Computed values

We ran PBEsol+DMFT on CrMnAs2 (Pmn21) and found that its largest long-lived d-shell local moment in the paramagnetic state is 1.740 μB and its instantaneous d-shell moment (maximum over sites) is 2.497 μB.
When Mg4Pd2GaAl (P-62m) is calculated with MS-B86bl (remark: doubtful: it includes the strain energy of another functional's geometry), the configurational energy (P-6m2 ordering taken as zero) is -2.639 meV per atom.
When YAuO2 (yttrium gold oxide) (P6_3/mmc) is calculated with DFT (PBEsol), the wavenumber of the lowest-lying optical phonon at the Brillouin zone centre (negative if imaginary) is 23.70 cm⁻¹, the average high-frequency dielectric constant is 5.696, the orientationally averaged refractive index in the long-wavelength limit is 2.387 and the optical anisotropy Δn (ne − no) is -0.137.
We ran HSE06 hybrid DFT on RuVCoGa intermetallic (F-43m) (at the lattice parameters of RuFeCoGa) and found that its calculated bandgap is 0.00 eV.
We ran HSE06 hybrid DFT on Mg2CuGaSe4 (magnesium copper gallium selenide) (I-4) and found that its calculated bandgap is 2.24 eV.
We ran HSE06 hybrid DFT on ordered K0.25Li0.75TaO3 (Im-3) and found that its calculated bandgap is 4.01 eV.
When L10 CoPt (120° spin-spiral state) is calculated with DFT (PBEsol), the avg. NN distance rNN is 2.623 Å.
When YSc4GaN6 (yttrium scandium gallium nitride) (P2/m) is calculated with PET-MAD-S 1.6 (machine-learned potential), the E_f is -1.78 eV/atom.
We ran DFT-LDA on C12H4Sb2Se2 (P-1) and found that its mean density of states in a window of roughly ±0.4 eV centred on EF is 0.116 states/eV per atom.
We ran AK13 on Cu2AgInTiSe4 (P-42m) (remark: doubtful) and found that its harmonic average of the effective mass of holes over crystal directions is 1.057 m₀.
We ran HSE03 on SrCoHgGa2 intermetallic (P4/mmm) and found that its calculated bandgap is 0.00 eV.
When CdInBiTe (cadmium indium bismuth telluride) (R3m) is calculated with HSE06 hybrid DFT, the calculated bandgap is 0.00 eV.